Calculated properties

Formula; Symmetry; System; Functional; Remark; Result
LiCuTe; F4̄3m, #216; temperature: 300; r²SCAN; -; lattice thermal conductivity κL in the c direction at 300 K from the phonon BTE with the r2SCAN functional 5.12 W m⁻¹ K⁻¹
WSbI; P63mc; (10-15) surface; r²SCAN+rVV10; may be polar; γ_surf 0.4 J/m2
ZnPt₂O₃; I4̄m2, #119; -; r²SCAN; -; calculated Eg 0.5 eV
Zr5Zn4; I4/mmm; (001) surface; r²SCAN; -; γ_surf 1.6 J/m2